We ran MACE-MPA-0+D3(BJ) (machine-learned potential) on the point defect Vac(Al)^{0} (next to 2 As and 2 P) in GaAl2PAs2 (space group Cm) (36-atom supercell, referenced to the pure elements) and found that its formation energy is 3.5 eV.
When InAl3C3 (space group P-6m2) is calculated with LDA (remark: doubtful: it includes the strain energy of another functional's geometry), the formation energy is 0.3 eV/atom.
We ran PBE on Sr substituting for Ba in KBa4Sb3O (space group Fmmm) (1 in 16) and found that its computed widest gap near the Fermi level is 1.032 eV and its computed gap between filled and empty levels is 1.032 eV.
When Li2CaSiO4(100) surface (space group I-42m) (10.1 Å slab) is calculated with HSE06@PBE (remark: doubtful: the cell may not be fully relaxed), the ionization potential is 8.2 eV.
We ran rev-vdW-DF2 on ordered Sn1.5Si1.5N4 (space group Pm) and found that its computed widest gap near the Fermi level is 1.351 eV and its computed gap between filled and empty levels is 1.351 eV.
When the point defect N(O) (next to 2 Ga and 2 In) in InGaO3 (space group R32) (16.7% N-doped) is calculated with rSCAN, the net spin moment of the cell is 1 μB and the largest spin moment on one atom is 0.554 μB.
When InGaS2 (space group P63mc) is calculated with PBE+D3(BJ), the formation energy is -0.6 eV/atom.
We ran LDA on ScGaO3(11-20) surface (space group R-3) (7.8 Å slab) (remark: doubtful: it includes the strain energy of another functional's geometry) and found that its surface energy is 1.6 J/m2.
When rhombohedral Sb(11-20) surface (4.4 Å slab) is calculated with PBEsol (remark: doubtful: it includes the strain energy of another functional's geometry), the surface energy is 0.3 J/m2.
We ran PET-OMat-S (machine-learned potential) on CoNiP2 (space group Pmma) and found that its shear modulus (Hill average) is 71.53 GPa, its Young's modulus (Hill average) is 189.0 GPa, its highest zone-centre vibration of the computed cell is 383.5 cm⁻¹, its Poisson's ratio (Hill average) is 0.321, its longitudinal speed of sound in a polycrystal is 6.667 km/s and its transverse speed of sound in a polycrystal is 3.422 km/s.
We ran PBEsol on ordered Al1.5Ga0.5AsN (space group Fmm2) and found that its density of states within about 0.4 eV of the Fermi level is 0.162 states/eV per atom and its energy of mixing from Ga2AsN and Al2AsN in the P-4m2 structure is -2.963 meV/atom.
When Li2HOI(001) surface (space group Pnma) (13.0 Å slab) is calculated with PBE+D4, the ionization potential is 5.8 eV.